Simulation summary

[HSE06-D3(BJ)//r2SCAN+rVV10] Ge(111):H (1 H per top Ge), etch step (*Ge)SiH3 + HF(g) → *GeH + SiH3F(g) (HF breaking the last Si-Ge back bond), 1.25 nm² cell (remark: not checked against measurements): adsorption energy before reaction (negative if bound) = -0.15 eV, reaction energy (from the separated reactants to the separated products) = -0.59 eV, reaction energy (from the separated reactants to the adsorbed products, before desorption) = -0.77 eV, desorption energy of the gaseous product = 0.18 eV
[r2SCAN+rVV10] α-cristobalite SiO2(101) with 4.9 single silanols per nm², reaction O-GaMe2* + MeNH2 → O-GaMe(NHMe)* + CH4 (co-reactant's ligand exchange; following O-H* + GaMe3 → O-GaMe2* + CH4; the grafted Ga is bonded to one O and one OH of the surface), 1.63 nm² cell (remark: not checked against measurements; includes a rearrangement of the surface): adsorption energy before reaction (negative if bound) = -1.20 eV
[r2SCAN+rVV10] H-terminated Si(100)-(2×1) with one H per dimer atom, reaction Si-H* + Zr(NEtMe)4 → Si-NEtMe* + ZrH(NEtMe)3 (ligand's swap with surface hydrogen), 1.18 nm² cell (remark: not checked against measurements): adsorption energy before reaction (negative if bound) = -0.87 eV, reaction energy (from the separated reactants to the separated products) = 0.43 eV, reaction energy (from the separated reactants to the adsorbed products, before desorption) = -0.52 eV, desorption energy of the gaseous product = 0.95 eV